Computed values

formula; space group; theory; ΔH_mix relative to CaO (Fm-3m) and MgO (Fm-3m) [meV atom⁻¹]
CaMg3O4; Pm-3m; rigid-ion Morse (force field); 140.5